Simulation summary

Task: estimate the ωB97M-V//ωB97X-D3(BJ) result for the gas-phase dissociation Pd(allyl)(NH2) → Pd(allyl) + NH2 (remark: not checked against measurements; unsure, as CCSD(T) disagrees).
Answer: bond dissociation energy (BDE) at 0 K 2.73 eV

Task: estimate the r²SCAN-D4//ωB97X-D3(BJ) result for the dissociation of GeBrI into GeBr and I in the gas phase (remark: not checked against measurements).
Answer: bond dissociation energy (BDE) at 0 K 2.80 eV

Task: estimate the B2GP-PLYP-D3(BJ)//ωB97X-D3(BJ) result for the gas-phase dissociation TaF5(PH3) → TaF4(PH3) + F (remark: not checked against measurements).
Answer: bond dissociation energy (BDE) at 0 K 6.22 eV

Task: estimate the B2GP-PLYP-D3(BJ)//ωB97X-D3(BJ) result for the dissociation of CrO2I2 into CrO2I and I in the gas phase (remark: not checked against measurements; the double hybrid and the other functionals disagree; spin-contaminated).
Answer: bond dissociation energy (BDE) at 0 K 5.37 eV

Q: What does ωB97M-V//ωB97X-D3(BJ) give for the gas-phase dissociation Zn(SMe)2 → Zn(SMe) + SMe (remark: not checked against measurements)?
A: The bond dissociation energy (BDE) at 0 K is 3.29 eV.

Task: estimate the CCSD(T)//ωB97X-D3(BJ) result for the dissociation of WHCl4 into WCl4 and H in the gas phase (remark: not checked against measurements).
Answer: bond dissociation energy (BDE) at 0 K 1.91 eV

Q: What does B2GP-PLYP-D3(BJ)//ωB97X-D3(BJ) give for the gas-phase dissociation AlPhCl → AlPh + Cl (remark: not checked against measurements)?
A: The bond dissociation energy (BDE) at 0 K is 3.60 eV.

Task: estimate the B2GP-PLYP-D3(BJ)//ωB97X-D3(BJ) result for the dissociation of SO2F into SO2 and F in the gas phase (remark: not checked against measurements).
Answer: bond dissociation energy (BDE) at 0 K 1.72 eV

Q: What does PBE0-D3(BJ)//ωB97X-D3(BJ) give for the gas-phase dissociation CHFClBr → CHClBr + F (remark: not checked against measurements)?
A: The bond dissociation energy (BDE) at 0 K is 4.47 eV.

Task: estimate the r²SCAN-D4//ωB97X-D3(BJ) result for the gas-phase dissociation Sn(OH)(OiPr) → Sn(OH) + OiPr (remark: not checked against measurements).
Answer: bond dissociation energy (BDE) at 0 K 3.47 eV

Task: estimate the PBE0-D3(BJ)//ωB97X-D3(BJ) result for the gas-phase dissociation Mo(EtCp)2H2 → Mo(EtCp)2H + H (remark: not checked against measurements).
Answer: bond dissociation energy (BDE) at 0 K 2.69 eV

Q: What does ωB97M-V//ωB97X-D3(BJ) give for the gas-phase dissociation WF5(NHMe) → WF5 + NHMe (remark: not checked against measurements)?
A: The bond dissociation energy (BDE) at 0 K is 3.13 eV.

Q: What does CCSD(T)//ωB97X-D3(BJ) give for the dissociation of gaseous Hf(NH2)2 into Hf(NH2) and NH2 (remark: not checked against measurements; the spin-orbit correction may lower a closed shell slightly too much)?
A: The bond dissociation energy (BDE) at 0 K is 4.47 eV.

Task: estimate the B2GP-PLYP-D3(BJ)//ωB97X-D3(BJ) result for the dissociation of SiH2Cl into SiHCl and H in the gas phase (remark: not checked against measurements).
Answer: bond dissociation energy (BDE) at 0 K 2.51 eV

Task: estimate the ωB97M-V//ωB97X-D3(BJ) result for the reaction IrCl(g) → Ir(g) + Cl(g) (remark: not checked against measurements).
Answer: bond dissociation energy (BDE) at 0 K 3.61 eV

Q: What does r²SCAN-D4//ωB97X-D3(BJ) give for the dissociation of BiCl2 into BiCl and Cl in the gas phase (remark: not checked against measurements)?
A: The bond dissociation energy (BDE) at 0 K is 2.81 eV.

Q: What does PBE0-D3(BJ)//ωB97X-D3(BJ) give for the gas-phase dissociation IMe → C4H5N2 (SMILES C[N+]1=[C-][N]C=C1) + CH3 (parent molecule: 1,3-dimethylimidazol-2-ylidene) (remark: not checked against measurements)?
A: The bond dissociation energy (BDE) at 0 K is 3.13 eV.

Q: What does CCSD(T)//ωB97X-D3(BJ) give for the gas-phase dissociation Si(SH)2 → Si(SH) + SH (remark: not checked against measurements)?
A: The bond dissociation energy (BDE) at 0 K is 3.52 eV.

Q: What does B2GP-PLYP-D3(BJ)//ωB97X-D3(BJ) give for the dissociation of MoOF into MoF and O in the gas phase (remark: not checked against measurements)?
A: The bond dissociation energy (BDE) at 0 K is 6.67 eV.

Task: estimate the ωB97M-V//ωB97X-D3(BJ) result for the reaction TiI(g) → Ti(g) + I(g) (remark: not checked against measurements; includes a large, rough spin-orbit shift; a ground state's spin is unsure).
Answer: bond dissociation energy (BDE) at 0 K 2.84 eV

Task: estimate the r²SCAN-D4//ωB97X-D3(BJ) result for the gas-phase dissociation AlMe2(hfac) → AlMe2 + hfac (hfac: hexafluoroacetylacetonato) (remark: not checked against measurements).
Answer: bond dissociation energy (BDE) at 0 K 5.88 eV

Q: What does ωB97M-V//ωB97X-D3(BJ) give for the gas-phase dissociation GeH(OMe)3 → GeH(OMe)2 + OCH3 (remark: not checked against measurements)?
A: The bond dissociation energy (BDE) at 0 K is 3.82 eV.

Q: What does B2GP-PLYP-D3(BJ)//ωB97X-D3(BJ) give for the gas-phase dissociation SnMeF2 → SnMeF + F (remark: not checked against measurements)?
A: The bond dissociation energy (BDE) at 0 K is 3.51 eV.

Task: estimate the B2GP-PLYP-D3(BJ)//ωB97X-D3(BJ) result for the dissociation of AsHF2 into AsHF and F in the gas phase (remark: not checked against measurements).
Answer: bond dissociation energy (BDE) at 0 K 4.59 eV